DFT results

F-Si(110) surface with each top Si atom singly terminated, etch step (*Si)(*SiF)2SiF + HCl(g) → (*Si)(*SiF)SiClF + *SiHF (HCl breaking the Si-Si chain bond), 1.25 nm² surface cell by r2SCAN+rVV10 => Si-Cl distance at the transition state (a bond that the reaction forms) 2.42 Å, Si-H distance at the transition state (a bond that the reaction forms) 1.74 Å, scissile Cl–H bond length in the transition structure 1.74 Å, TS bond distance of the Si–Si bond cleaved in the reaction 2.68 Å, lower bound on the imaginary frequency of the transition state 667 cm^-1